AlO7TaW in Cc was studied in r2SCAN+rVV10, where its atomic volume equals 10.6 Å^3/atom.

Within r2SCAN, Be3Co2Fe7 in Immm is found to have an atomic volume of 10.6 Å^3/atom.

Within r2SCAN+U, Y2NiSiO6 in C2/c is found to have an atomic volume of 13.0 Å^3/atom.

Within r2SCAN+rVV10, ScPtGe2As5 in P-1 is found to have an atomic volume of 21.7 Å^3/atom.

CuO5TaTi in P2_1/c was studied in r2SCAN, where its atomic volume equals 13.6 Å^3/atom.

Fe2Mg6Ni3O12 in C2 was studied in r2SCAN+U, where its atomic volume equals 9.6 Å^3/atom.

Within r2SCAN+rVV10, Bi3Ni3Ti2 in P2_1/m is found to have an atomic volume of 19.6 Å^3/atom.

Ca3Co13C2 in P6/mmm was studied in r2SCAN, where its atomic volume equals 12.7 Å^3/atom.

Within r2SCAN, Ag5Co3F14 in R-3m is found to have an atomic volume of 13.5 Å^3/atom.

rock-salt ScBi in Fm-3m was studied in r2SCAN+rVV10, where its atomic volume equals 26.8 Å^3/atom.

Within r2SCAN+U+rVV10, Mn2O5Sn2 in Cmcm is found to have an atomic volume of 13.5 Å^3/atom.

Lu2Mn2O5 in P-3m1 was studied in r2SCAN+U, where its atomic volume equals 12.7 Å^3/atom.

Within r2SCAN, Nb7O17 in P-4m2 is found to have an atomic volume of 13.7 Å^3/atom.

NiFe2SiO6 in P21/c was studied in r2SCAN+U, where its atomic volume equals 10.5 Å^3/atom.

O4TcTi in C2/m was studied in r2SCAN, where its atomic volume equals 10.7 Å^3/atom.

BaFe2O6Ti in R-3m was studied in r2SCAN+U, where its atomic volume equals 13.3 Å^3/atom.